First-principles data

crystal & space group & functional & modulus of rigidity (Hill average) [GPa] & modulus of elasticity (Hill average) [GPa] & elastic stiffness c11 [GPa] & elastic stiffness c12 [GPa] & elastic stiffness c44 [GPa] & ν_H \\
\hline
LiMgAuSn & F-43m & MACE-MPA-0 (machine-learned potential) & 12.87 & 36.08 & 63.20 & 60.35 & 36.35 & 0.402 \\